Relaxed structures from a DFT study of randomly placed Ti atoms on Al sites in RhAl (Pm-3m); 11.8 per 100 lattice sites, or 24% of the Al sites

They can include metastable forms, forms that only their symmetry keeps from distorting, and reference structures, such as a clean host or a free molecule. Many lattices were held, and may come from another functional. Learned potentials proposed many of the starting structures, and made any amorphous part.

A periodic cell (81 Al, 106 Rh and 25 Ti atoms), relaxed in PBEsol with the lattice free:
212
Lattice="-0.0016 -12.0201 5.9924 2.9955 -6.0128 -11.991 14.9745 3.0072 2.9966" pbc="T T T"
Al 4.507 -7.5 -10.502
Rh 2.993 -9.017 -9.016
Rh 5.996 -9.026 -9.012
Rh 2.999 -6.01 -9.019
Rh 6.008 -5.997 -9.001
Rh 8.99 -6 -8.998
Rh 11.994 -6.004 -8.999
Al 4.513 -13.534 -7.496
Al 4.507 -10.535 -7.52
Al 7.48 -10.533 -7.513
Ti 4.512 -7.507 -7.522
Al 7.508 -7.52 -7.522
Al 10.486 -7.517 -7.517
Al 13.463 -7.513 -7.505
Al 4.491 -4.512 -7.508
Al 7.494 -4.511 -7.499
Al 10.49 -4.51 -7.509
Al 13.469 -4.515 -7.503
Al 16.467 -4.502 -7.503
Rh 3.007 -18.009 -5.993
Rh 3.002 -15.027 -5.995
Rh 5.991 -15.024 -6.001
Rh 2.989 -12.03 -6.008
Rh 6 -12.029 -6.009
Rh 8.967 -12.035 -6.011
Rh 11.976 -12.042 -6.01
Rh 3.012 -9.015 -6.005
Rh 6.005 -9.029 -6.015
Rh 8.983 -9.024 -6.014
Rh 11.97 -9.01 -6.011
Rh 14.974 -9.02 -5.994
Rh 2.964 -6.011 -5.985
Rh 6.018 -6.006 -5.998
Rh 8.994 -6.015 -6.007
Rh 11.973 -6.006 -6.009
Rh 14.962 -6.009 -6.01
Rh 2.973 -3.017 -5.99
Rh 6.003 -3.015 -5.986
Rh 8.992 -2.996 -5.994
Rh 11.985 -3.019 -6.004
Rh 14.946 -3.013 -6.008
Al 4.505 -16.512 -4.486
Al 7.495 -16.518 -4.503
Al 10.495 -16.518 -4.498
Al 4.509 -13.52 -4.5
Al 7.472 -13.526 -4.495
Ti 10.47 -13.537 -4.495
Al 13.486 -13.532 -4.5
Ti 16.507 -10.57 -4.542
Ti 4.515 -10.522 -4.491
Al 7.5 -10.527 -4.504
Al 10.472 -10.521 -4.506
Ti 13.437 -10.522 -4.505
Al 4.504 -7.521 -4.485
Ti 7.497 -7.549 -4.5
Al 10.487 -7.51 -4.507
Al 13.461 -7.503 -4.515
Ti 16.465 -7.481 -4.48
Ti 1.448 -4.483 -4.462
Ti 4.492 -4.519 -4.518
Ti 7.542 -4.516 -4.485
Al 10.495 -4.515 -4.495
Al 13.453 -4.514 -4.499
Al 16.453 -4.504 -4.517
Ti 10.536 -1.504 -4.496
Al 13.475 -1.513 -4.483
Ti 16.443 -1.508 -4.537
Rh 2.999 -15.031 -3.006
Rh 6.005 -15.029 -3.003
Rh 8.982 -15.03 -2.998
Rh 11.986 -15.029 -2.992
Rh 14.958 -15.016 -2.994
Rh 2.991 -12.009 -2.989
Rh 6.009 -12.009 -2.99
Rh 8.977 -12.018 -2.994
Rh 11.985 -12.036 -2.993
Rh 14.968 -12.015 -3.003
Rh 2.99 -9.028 -2.972
Rh 6.002 -9.021 -2.977
Rh 8.994 -9.013 -2.995
Rh 11.973 -8.995 -2.997
Rh 14.975 -9.021 -3.019
Rh 2.985 -6.022 -2.989
Rh 6 -6.019 -2.988
Rh 8.995 -6.024 -2.992
Rh 11.974 -6.013 -2.994
Rh 14.941 -6.013 -2.995
Rh 2.989 -3.003 -2.989
Rh 5.987 -3.021 -2.981
Rh 8.994 -2.997 -2.988
Rh 11.988 -3.02 -2.988
Rh 14.963 -3.015 -2.989
Ti 4.5 -13.511 -1.501
Al 7.499 -13.518 -1.5
Al 10.481 -13.523 -1.5
Al 13.464 -13.527 -1.494
Al 16.459 -13.523 -1.515
Al 1.488 -10.52 -1.49
Al 4.493 -10.513 -1.48
Al 7.491 -10.502 -1.489
Ti 10.496 -10.507 -1.495
Al 13.476 -10.495 -1.504
Ti 16.46 -10.515 -1.472
Al 1.49 -7.539 -1.485
Al 4.495 -7.54 -1.477
Al 7.503 -7.519 -1.478
Al 10.487 -7.508 -1.485
Al 13.465 -7.509 -1.494
Al 16.461 -7.518 -1.49
Ti 4.477 -4.553 -1.45
Ti 16.458 -4.562 -1.494
Al 1.489 -4.512 -1.483
Al 7.496 -4.521 -1.478
Al 10.486 -4.527 -1.495
Al 13.46 -4.525 -1.482
Al 1.499 -1.474 -1.495
Ti 4.477 -1.459 -1.487
Al 7.497 -1.491 -1.489
Al 10.495 -1.499 -1.492
Al 13.462 -1.501 -1.503
Rh 2.981 -12.006 0
Rh 5.991 -11.996 0.001
Rh 8.985 -12.017 0.011
Rh 12.003 -12.019 -0.003
Rh 14.946 -12.02 -0.004
Rh 2.988 -9.022 0.009
Rh 5.993 -9.012 0.012
Rh 8.992 -9.005 0.008
Rh 11.991 -9.001 0.011
Rh 14.955 -9.001 0.016
Rh 2.981 -6.04 0.01
Rh 5.996 -6.035 0.015
Rh 8.993 -6.019 0.006
Rh 11.975 -6.016 0.007
Rh 14.954 -6.029 0.018
Rh 2.995 -3.004 -0.002
Rh 5.982 -3.008 -0.006
Rh 9 -3.013 -0.002
Rh 11.973 -3.025 -0.009
Rh 14.972 -3.036 0
Rh 2.992 0.028 0.012
Rh 5.982 0.028 0.011
Rh 9.012 0.014 -0.009
Rh 11.989 0.015 0
Rh 14.962 0.035 0.016
Al 1.489 -13.496 1.49
Al 4.479 -13.513 1.496
Ti 7.463 -13.49 1.509
Al 1.499 -10.513 1.479
Al 4.485 -10.51 1.492
Al 7.5 -10.493 1.498
Al 10.492 -10.51 1.5
Al 13.468 -10.502 1.5
Al 16.452 -10.508 1.506
Al 1.496 -7.534 1.505
Al 4.482 -7.525 1.491
Al 7.49 -7.517 1.509
Al 10.492 -7.514 1.489
Al 13.465 -7.507 1.519
Al 1.505 -4.518 1.494
Al 4.494 -4.524 1.501
Al 7.496 -4.518 1.491
Al 10.477 -4.522 1.491
Al 13.463 -4.528 1.512
Al 4.49 -1.499 1.497
Ti 7.504 -1.493 1.497
Al 10.491 -1.502 1.489
Ti 13.465 -1.533 1.464
Al 10.477 1.518 1.489
Ti 13.472 1.563 1.503
Rh 2.979 -11.997 2.988
Rh 5.977 -11.988 2.992
Rh 9.005 -12.017 2.993
Rh 11.991 -12.007 3.002
Rh 14.959 -12.008 3.001
Rh 2.991 -9.014 2.988
Rh 5.976 -9.004 2.985
Rh 8.995 -9.005 2.988
Rh 11.981 -9.005 2.994
Rh 14.961 -9.003 2.999
Rh 0 -6.013 2.997
Rh 2.998 -6.028 2.982
Rh 5.98 -6.025 2.982
Rh 8.991 -6.024 2.982
Rh 11.972 -6.018 2.992
Rh 14.969 -6.019 3.001
Rh 5.985 -3.017 2.978
Rh 9.003 -3.011 2.984
Rh 11.969 -3.011 2.991
Rh 14.974 -3.02 2.993
Rh 11.976 0.007 2.979
Rh 14.972 0.008 2.988
Al 1.503 -10.511 4.495
Al 4.471 -10.491 4.487
Ti 7.491 -10.492 4.496
Al 10.499 -10.5 4.481
Al 13.476 -10.491 4.497
Al 4.487 -7.516 4.482
Al 7.474 -7.519 4.48
Al 10.476 -7.511 4.472
Al 13.474 -7.511 4.485
Ti 7.485 -4.522 4.474
Al 10.477 -4.522 4.488
Al 13.473 -4.517 4.481
Ti 13.472 -1.504 4.478
Rh 5.97 -9.012 5.993
Rh 9.001 -9.003 5.982
Rh 11.972 -8.99 5.981
Rh 14.977 -8.988 5.987
Rh 11.974 -6.014 5.982
Rh 14.99 -6.029 5.976
Al 13.476 -7.504 7.493

A periodic cell (81 Al, 106 Rh and 25 Ti atoms), relaxed in PBEsol with the lattice free:
212
Lattice="-3.0068 12.0049 5.9752 3.0102 -6.0067 11.9606 15.0373 3.0009 0.0023" pbc="T T T"
Ti 1.525 1.486 1.491
Al 4.543 1.477 1.503
Al 7.502 1.492 1.498
Ti 10.476 1.538 1.499
Al 7.518 4.491 1.493
Al 10.517 4.497 1.495
Al 13.519 4.498 1.503
Rh 3.018 -0.011 2.996
Rh 6.025 -0.007 3.001
Rh -0.006 2.998 3.003
Rh 3.04 2.989 2.982
Rh 6.029 2.992 2.989
Rh 9.007 3.008 2.998
Rh 12.018 2.992 2.997
Rh 15.046 3.004 3.014
Rh -0.019 5.991 2.993
Rh 3.017 6.001 2.967
Rh 6.031 5.992 2.971
Rh 9.021 5.996 2.982
Rh 12.005 5.986 2.989
Ti 4.508 7.505 4.434
Al 1.507 -1.517 4.479
Al 4.512 -1.505 4.485
Al 1.509 1.497 4.481
Al 4.522 1.488 4.469
Al 7.523 1.499 4.48
Al 10.522 1.483 4.485
Al 13.527 1.489 4.505
Ti 1.537 4.502 4.467
Al 4.531 4.504 4.479
Al 7.521 4.513 4.473
Al 10.514 4.499 4.488
Al 13.526 4.488 4.492
Ti -1.502 7.536 4.52
Al 1.496 7.515 4.478
Al 7.532 7.495 4.469
Al 10.509 7.499 4.469
Ti 13.492 7.456 4.492
Al 7.531 10.517 4.468
Al 10.519 10.509 4.477
Rh 6.011 8.999 5.948
Rh 3.01 -0.022 5.966
Rh 6.03 -0.018 5.969
Rh 9.018 -0.007 5.977
Rh 12.025 -0.001 5.985
Rh 15.041 -0.005 5.984
Rh 0.017 2.992 5.973
Rh 3.014 2.984 5.983
Rh 6.022 3.002 5.972
Rh 9.031 2.986 5.961
Rh 12.018 2.992 5.974
Rh 15.043 2.984 5.97
Rh -0.003 5.998 5.969
Rh 3.015 6.034 5.996
Rh 6.01 6.019 5.976
Rh 9.025 6 5.967
Rh 11.999 5.988 5.983
Rh 0.008 9.034 5.979
Rh 3.008 9.017 5.972
Rh 9.02 9.008 5.974
Rh 12.034 8.987 5.98
Rh 0.014 12.007 5.972
Rh 3.008 12.009 5.97
Rh 6.011 12.012 5.97
Rh 9.022 12.019 6.005
Rh 12.021 12.035 5.979
Ti 4.517 -1.554 7.437
Ti 4.526 1.477 7.434
Al 1.499 -1.508 7.467
Al 7.53 -1.517 7.47
Al 10.515 -1.498 7.48
Al 1.509 1.468 7.471
Al 7.535 1.491 7.471
Al 10.516 1.496 7.464
Al 13.532 1.488 7.469
Al 1.498 4.501 7.476
Ti 4.49 4.506 7.481
Ti 7.56 4.502 7.458
Al 10.519 4.479 7.477
Ti 13.533 4.469 7.465
Al -1.496 7.525 7.475
Al 1.503 7.533 7.471
Al 7.525 7.501 7.471
Al 10.51 7.491 7.477
Al 13.539 7.49 7.474
Ti 4.517 7.562 7.506
Al -1.492 10.51 7.474
Al 1.512 10.521 7.481
Al 4.501 10.522 7.468
Ti 7.477 10.481 7.467
Ti 10.548 10.483 7.473
Ti 10.557 13.547 7.49
Rh 9.017 12.004 8.949
Rh 3.001 -3.006 8.966
Rh 6.028 -3.012 8.978
Rh 9.027 -3.012 8.972
Rh 3.029 -0.03 8.975
Rh 6.012 -0.025 8.968
Rh 9.017 -0.011 8.963
Rh 12.025 -0.004 8.95
Rh 15.038 -0.003 8.964
Rh 0.015 2.993 8.967
Rh 3.016 2.976 8.959
Rh 6.024 2.99 8.972
Rh 9.027 2.994 8.979
Rh 12.022 2.99 8.964
Rh 15.04 2.977 8.965
Rh 0.005 6.005 8.966
Rh 3.012 6.034 8.963
Rh 6.02 6.004 8.965
Rh 9.025 6.002 8.981
Rh 12.022 5.998 8.974
Rh 0.004 9.012 8.967
Rh 3.007 9.026 8.981
Rh 6.015 9.017 8.999
Rh 9.006 9.014 8.973
Rh 12.037 8.995 8.973
Rh 6.009 12.008 8.969
Rh 12.032 12.006 8.973
Al 4.516 -4.504 10.465
Ti 4.528 -1.561 10.501
Al 7.546 -1.51 10.466
Al 10.516 -1.504 10.455
Ti 13.527 -1.496 10.451
Al 16.533 -1.502 10.463
Al 1.486 1.472 10.46
Ti 4.53 1.5 10.496
Al 7.537 1.483 10.474
Ti 10.532 1.475 10.471
Al 13.528 1.49 10.459
Al 16.528 1.484 10.473
Ti 1.524 4.522 10.464
Al 4.529 4.516 10.461
Al 7.537 4.503 10.473
Al 10.534 4.494 10.469
Al 13.529 4.485 10.464
Al 1.489 7.522 10.456
Al 4.514 7.504 10.475
Al 7.519 7.508 10.479
Ti 10.504 7.513 10.484
Ti 13.535 7.503 10.463
Al 4.518 10.495 10.469
Al 7.523 10.512 10.486
Al 10.525 10.511 10.476
Al 13.53 10.501 10.459
Rh 3.01 -5.998 11.946
Rh -0.01 8.983 11.949
Rh 3.013 8.991 11.948
Rh 2.99 -3.017 11.97
Rh 6.059 -3.025 11.971
Rh 9.03 -3.011 11.963
Rh 12.005 -2.997 11.957
Rh 15.044 -3.005 11.962
Rh 3.009 -0.025 11.96
Rh 6.033 -0.023 11.963
Rh 9.031 -0.018 11.973
Rh 12.027 -0.012 11.974
Rh 15.027 -0.007 11.964
Rh 3.005 3.003 11.96
Rh 6.037 3.015 11.971
Rh 9.038 3.003 11.963
Rh 12.037 2.993 11.963
Rh 15.022 2.985 11.964
Rh -0.005 6.009 11.957
Rh 3.007 6.032 11.953
Rh 6.03 6.009 11.97
Rh 9.037 6.004 11.969
Rh 12.034 6.007 11.956
Rh 15.027 6.01 11.952
Rh 6.019 9.01 11.965
Rh 9.014 9.011 11.975
Rh 12.033 9.006 11.96
Ti 1.479 1.494 13.432
Al 7.542 1.504 13.44
Ti 4.484 4.536 13.449
Al 10.523 10.507 13.444
Al 4.519 -1.526 13.455
Al 7.542 -1.523 13.468
Al 4.52 1.493 13.457
Al 10.534 1.499 13.463
Al 13.525 1.49 13.453
Al 16.526 1.487 13.463
Al 1.488 4.519 13.464
Ti 7.558 4.518 13.47
Al 10.55 4.504 13.456
Al 13.528 4.5 13.464
Al 1.507 7.496 13.463
Al 4.53 7.512 13.454
Al 7.519 7.511 13.452
Al 10.53 7.507 13.464
Al 13.531 7.506 13.453
Al 13.524 10.508 13.46
Rh 2.995 2.996 14.947
Rh 6.004 3.02 14.927
Rh 9.055 3.002 14.944
Rh 12.043 2.995 14.945
Rh -0.011 6.013 14.946
Rh 6.022 6.007 14.949
Rh 15.038 6.007 14.949
Rh 9.016 9.007 14.94
Rh 12.029 9.008 14.936
Rh 15.035 3 14.963
Rh 3.014 6.015 14.959
Rh 9.033 6.017 14.955
Rh 12.033 6.009 14.952
Al 1.511 4.521 16.431
Al 4.519 4.509 16.436
Al 7.518 4.506 16.439
Al 7.519 7.511 16.44
Al 10.529 7.513 16.437
Al 13.525 7.512 16.43
Al 4.529 7.498 16.452

A periodic cell (81 Al, 106 Rh and 25 Ti atoms), relaxed in PBEsol with the lattice free:
212
Lattice="-0.0011 -5.9846 12.0173 -9.009 8.9765 6.0093 -12.0109 -8.9763 -3.003" pbc="T T T"
Ti -13.478 -7.528 -1.492
Al -10.492 -7.482 -1.485
Rh -11.998 -8.99 0.018
Rh -14.998 -5.993 0.007
Rh -12.007 -5.967 -0.006
Rh -8.994 -5.975 0.008
Rh -9.004 -2.983 -0.008
Rh -6.01 -2.979 0.001
Al -13.511 -7.496 1.504
Al -10.498 -7.486 1.503
Al -16.511 -4.469 1.505
Al -13.506 -4.467 1.503
Ti -10.496 -4.47 1.499
Al -7.498 -4.473 1.502
Al -4.517 -4.48 1.496
Al -13.516 -1.472 1.494
Al -10.503 -1.489 1.505
Al -7.503 -1.496 1.507
Al -4.508 -1.501 1.502
Al -1.513 -1.506 1.512
Ti -4.496 1.473 1.54
Rh -12.005 -8.985 3.01
Rh -8.982 -8.985 3.004
Rh -15.022 -5.991 3.004
Rh -11.994 -5.986 3.003
Rh -9.003 -5.977 3.018
Rh -5.997 -5.987 2.997
Rh -18.014 -2.953 3.009
Rh -15.006 -2.965 2.997
Rh -12.015 -2.979 3.004
Rh -9.013 -2.991 3.025
Rh -5.991 -2.984 3.008
Rh -3.013 -2.989 3.018
Rh -18.003 -0.003 3.017
Rh -15.022 0.001 2.999
Rh -12.021 -0.009 3.002
Rh -9.021 -0.009 3.009
Rh -6.009 -0.012 3.008
Rh -3.003 -0.024 3.022
Rh -9.033 2.993 3.007
Rh -6.005 2.983 3.006
Al -13.513 -10.471 4.507
Al -10.503 -10.479 4.513
Ti -13.51 -7.491 4.508
Ti -10.467 -7.526 4.514
Al -7.49 -7.478 4.508
Al -13.526 -4.489 4.504
Ti -10.546 -4.451 4.549
Ti -7.453 -4.49 4.506
Al -4.493 -4.491 4.513
Ti -16.509 -4.446 4.504
Al -19.508 -1.478 4.516
Al -16.495 -1.474 4.519
Al -13.523 -1.49 4.512
Al -10.524 -1.487 4.52
Al -7.517 -1.502 4.516
Al -4.518 -1.517 4.525
Al -1.499 -1.516 4.508
Al -16.516 1.489 4.517
Ti -13.534 1.492 4.497
Al -10.516 1.485 4.515
Al -7.513 1.49 4.5
Al -4.509 1.484 4.514
Al -13.531 4.491 4.509
Ti -10.553 4.497 4.482
Ti -7.488 4.509 4.503
Rh -12.005 -11.965 6.024
Rh -15.02 -8.979 6.006
Rh -12.007 -8.978 6.011
Rh -8.981 -8.986 6.013
Rh -15.031 -5.991 6.006
Rh -12.008 -5.995 6.013
Rh -9 -5.974 6.011
Rh -5.995 -5.99 6.018
Rh -18.016 -2.961 6.005
Rh -15.012 -2.977 6.019
Rh -12.039 -2.978 6.031
Rh -8.993 -3.001 6.012
Rh -5.996 -2.994 6.014
Rh -3 -2.992 6.013
Rh -18.001 0.003 6.022
Rh -15.018 0 6.018
Rh -12.029 0.003 6.014
Rh -9.013 -0.001 6.01
Rh -6.012 -0.018 6
Rh -3.005 -0.016 6.005
Rh -15.021 2.99 6.019
Rh -12.024 3.003 6.016
Rh -9.019 3.004 5.998
Rh -5.996 2.985 6.004
Rh -12.015 5.984 6.01
Rh -9.013 5.99 6.002
Rh -8.995 8.948 6.015
Al -13.519 -10.473 7.519
Al -10.494 -10.475 7.505
Al -16.529 -7.486 7.498
Al -13.522 -7.482 7.517
Al -10.498 -7.483 7.509
Al -7.499 -7.479 7.5
Al -4.507 -7.48 7.502
Al -16.519 -4.481 7.513
Al -13.522 -4.484 7.524
Al -10.512 -4.49 7.53
Al -7.502 -4.49 7.521
Al -4.498 -4.488 7.5
Al -1.505 -4.484 7.512
Al -19.499 -1.489 7.53
Al -16.504 -1.494 7.508
Al -13.525 -1.487 7.532
Ti -10.511 -1.488 7.52
Al -7.504 -1.494 7.512
Al -4.5 -1.509 7.518
Al -16.503 1.493 7.515
Al -13.521 1.488 7.513
Al -10.532 1.494 7.501
Al -7.512 1.488 7.498
Ti -4.524 1.453 7.498
Ti -10.512 4.497 7.549
Al -7.504 4.499 7.495
Rh -12.028 -11.953 9.035
Rh -8.979 -11.967 9.017
Rh -15.03 -8.968 9.004
Rh -12.006 -8.976 9.003
Rh -8.985 -8.967 9.002
Rh -6.017 -8.968 9.013
Rh -18.018 -5.981 9.008
Rh -15.027 -5.989 9.003
Rh -12.013 -5.989 9.002
Rh -9.006 -5.995 9.006
Rh -6.01 -5.997 8.998
Rh -3.001 -5.997 8.996
Rh -21.013 -2.992 9.013
Rh -18.011 -2.985 9.012
Rh -15.025 -2.983 9.015
Rh -12.018 -2.997 9.024
Rh -9.015 -3.003 9.013
Rh -6.009 -2.999 9
Rh -2.993 -2.989 9.007
Rh -15.016 0.002 9.015
Rh -12.028 0.002 9.017
Rh -8.999 0.015 9.01
Rh -6.018 -0.006 9.014
Rh -12.039 2.99 9.01
Rh -9 2.975 9.004
Rh -6.005 2.983 8.987
Rh -9.001 6.011 9.01
Ti -10.464 -10.458 10.479
Al -7.487 -10.464 10.528
Ti -13.55 -10.418 10.521
Al -16.501 -7.476 10.506
Al -13.52 -7.464 10.501
Al -10.514 -7.475 10.497
Al -7.509 -7.471 10.508
Al -4.515 -7.489 10.501
Ti -19.51 -4.477 10.523
Al -16.517 -4.493 10.504
Ti -13.523 -4.501 10.521
Al -10.508 -4.502 10.508
Al -7.509 -4.5 10.514
Ti -4.501 -4.501 10.466
Al -1.503 -4.501 10.507
Al -16.501 -1.489 10.515
Al -13.519 -1.5 10.518
Al -10.519 -1.495 10.515
Ti -7.52 -1.499 10.528
Al -4.511 -1.5 10.513
Al -13.528 1.495 10.526
Ti -10.522 1.501 10.512
Al -7.5 1.492 10.533
Al -10.516 4.489 10.524
Ti -7.51 4.494 10.482
Rh -12.004 -8.962 12.003
Rh -15.023 -8.947 12.027
Rh -18.013 -5.981 12.018
Rh -15.03 -5.989 12.017
Rh -12.013 -5.998 12.014
Rh -9.018 -6.005 12.007
Rh -6.003 -5.983 12.019
Rh -3.014 -5.997 12.019
Rh -18.005 -2.998 12.019
Rh -15.041 -2.993 12.018
Rh -12.007 -3.003 12.019
Rh -9.024 -3.001 12.021
Rh -5.992 -3.011 12.036
Rh -3.004 -3.009 12.026
Rh -15.016 0.001 12.019
Rh -12.021 -0.001 12.015
Rh -9.019 0.012 12.031
Rh -6 -0.002 12.025
Rh -12.015 2.992 12.019
Rh -9.002 3.003 12.026
Al -16.525 -7.478 13.53
Al -16.511 -4.498 13.516
Al -13.524 -4.499 13.508
Al -10.529 -4.51 13.514
Ti -7.551 -4.505 13.515
Al -16.51 -1.488 13.53
Ti -13.529 -1.499 13.515
Al -10.512 -1.49 13.51
Al -7.511 -1.496 13.525
Al -4.507 -1.493 13.525
Al -10.524 1.493 13.508
Al -7.5 1.498 13.512
Ti -19.516 -4.498 13.553
Rh -15.03 -2.996 15.019
Rh -12.016 -3.005 15.007
Rh -12.029 0.013 15.009
Rh -9.016 0.001 15.02
Rh -5.991 0.017 15.015
Rh -9.005 2.989 15.013
Al -10.512 1.494 16.522
Al -7.502 1.504 16.505
